| compound | space group | system | method | remark | result | observed |
|---|---|---|---|---|---|---|
| GeZrO3 | R3m | - | r2SCAN | - | formation energy per atom -2.66 eV/atom | - |
| MgCdZnHgSe4 | Pmm2 | 1 + 1 superlattice | PBEsol | - | atomic volume 26.4 Å³ per atom | - |
| GdZn2SiGe | P4/mmm | 1/1 superlattice | BEEF-vdW | - | density of states N(E) averaged over approximately EF ± 0.4 eV 0.654 states/eV per atom; spin polarisation in the vicinity of the Fermi level -51.68 %; largest atomic spin magnetic moment 6.711 μB | - |
| ZrPtSi2 | Cmcm | - | MS-PBEl | - | theoretical bandgap energy 0.00 eV | - |
| Ta3Ga | Cmcm | - | r2SCAN | doubtful: two programs disagree under PBEsol | extinction coefficient k at 589 nm 3.442; extinction coefficient k at 193 nm 2.549 | - |
| TiNb | Pmmn | - | HSE06 | - | theoretical bandgap energy 0.00 eV | - |
| Sn2Sb2O4ICl | Amm2 | - | B1WC | - | theoretical bandgap energy 2.50 eV | - |
| K2TiCl5 | P4/mmm | - | MACE-MPA-0 (machine-learned potential) | - | second-order elastic constant C44 1.19 GPa; ω_max(Γ) of the simulation cell 329.7 1/cm; Poisson's ratio from the Hill-averaged bulk and shear moduli 0.364 | - |
| ordered K0.5Na0.5CdBi | P-3m1 | - | HSE06 | doubtful: it includes the strain energy of another functional's geometry | formation energy per atom -0.34 eV/atom | - |
| TiTaRuNi3 | R3m | - | PBEsol | - | density of states N(E) averaged over approximately EF ± 0.4 eV 1.230 states/eV per atom; ω_max(Γ) of the simulation cell 399.9 1/cm | - |
| W2B | Pbcn | - | r2SCAN | - | density 16.04 g/cm³; mean nearest-neighbor separation 2.145 Å; lattice constant a 4.746 Å; cell length b 6.148 Å; cell length c 5.373 Å; mean B–neighbor distance (6 nearest neighbors) 2.161 Å | W2B (tetragonal, I4/mcm): density 17.09 g/cm³ (theoretical density) |
| Bi2TaVO8 | P2/c | 2/2 superlattice | PBEsol | doubtful | conduction-band effective mass 1.86 m_0 | - |
| SnAt2 | - | sheet, two layers, parallel, At over At | LDA+SOC | - | IP 5.05 eV | - |
| CoNiPt2 | Pmmm | 1/1 superlattice | PBEsol | - | mean Co–neighbor distance (12 nearest neighbors) 2.631 Å | - |
| HfNbSi2C4 | Pm | 1 + 1 superlattice | rSCAN | - | theoretical bandgap energy 0.00 eV | - |
| ordered AgAl0.5Ga0.5O2 | P-3m1 | 1/1 superlattice | OFR2 | - | conduction-band effective mass 0.39 m_0 | - |